Calculated properties

HSE06 run on TbBa2O3Cl (P4/nmm) (remark: 4f levels left out) finished: calculated minimum vertical gap between the valence and conduction bands = 4.78 eV
HSE06 run on Ti2PaLi3Te6 (C2/m) finished: calculated minimum vertical gap between the valence and conduction bands = 1.02 eV
HSE06 run on Li2HgAlF8 (Cmmm) finished: calculated minimum vertical gap between the valence and conduction bands = 1.91 eV, calculated electronic band gap E_g with SOC included = 1.85 eV
HSE06 run on ThAg2NaCl8 (P2/m) finished: calculated minimum vertical gap between the valence and conduction bands = 0.37 eV, calculated electronic band gap E_g with SOC included = 0.31 eV
HSE06 run on NaFr2AsF6 (Fm-3m) finished: calculated minimum vertical gap between the valence and conduction bands = 6.05 eV, calculated electronic band gap E_g with SOC included = 5.90 eV, calculated direct band gap with SOC = 6.03 eV
HSE06 run on Na4Ga3Si3O12Br (P-43n) finished: calculated minimum vertical gap between the valence and conduction bands = 5.69 eV, calculated electronic band gap E_g with SOC included = 5.59 eV
HSE06 run on Pb2Rb2CsF7 (C2/m) finished: calculated minimum vertical gap between the valence and conduction bands = 4.73 eV, calculated electronic band gap E_g with SOC included = 3.85 eV, calculated direct band gap with SOC = 3.85 eV
HSE06 run on triclinic CeP5O14 finished: calculated minimum vertical gap between the valence and conduction bands = 4.75 eV
HSE06 run on RbTlB2H8 (R-3m) finished: calculated minimum vertical gap between the valence and conduction bands = 5.63 eV, calculated electronic band gap E_g with SOC included = 5.20 eV, calculated direct band gap with SOC = 5.20 eV
HSE06 run on VZn2AcN4 (I-42m) finished: calculated minimum vertical gap between the valence and conduction bands = 2.74 eV, calculated electronic band gap E_g with SOC included = 2.37 eV, calculated direct band gap with SOC = 2.73 eV
r2SCAN+rVV10 run on NbTlK2Br8 (P-1) finished: calculated minimum vertical gap between the valence and conduction bands = 0.75 eV, calculated electronic band gap E_g with SOC included = 0.72 eV
HSE06 run on C8H6AgN3 (P2_1/c) finished: calculated minimum vertical gap between the valence and conduction bands = 3.28 eV, calculated electronic band gap E_g with SOC included = 3.12 eV
HSE06 run on CaAcBiTe (R3m) finished: calculated minimum vertical gap between the valence and conduction bands = 1.45 eV, calculated electronic band gap E_g with SOC included = 0.28 eV, calculated direct band gap with SOC = 1.02 eV
HSE06 run on Al2MgSi6O16 (P1) finished: calculated minimum vertical gap between the valence and conduction bands = 6.64 eV, calculated electronic band gap E_g with SOC included = 6.62 eV
HSE06 run on C30H24Cl2CuN4O2 (P-1) finished: calculated minimum vertical gap between the valence and conduction bands = 2.49 eV
HSE06 run on Cs2VOF4·H2O (C2/c) finished: calculated minimum vertical gap between the valence and conduction bands = 4.18 eV